Simulation summary

Formula & Space group & System & Method & Lowest optical phonon at the zone centre (negative if imaginary) [cm⁻¹] \\
\hline
Ti$_5$Ru$_3$ & P4/mmm & - & MACE-MPA-0 (machine-learned potential) & 75.92 \\
gallium antimonide & - & applied [110]–[001] shear of +2.25% & DFT-PBEsol & 217.7 \\
Au$_2$Ge$_2$BiSb & Pm & -1% uniaxial deformation along [001] & DFT-PBEsol & 37.80 \\
SrCaAg2Au2Si4 & C222 & - & hybrid DFT (HSE06) & 60.75 \\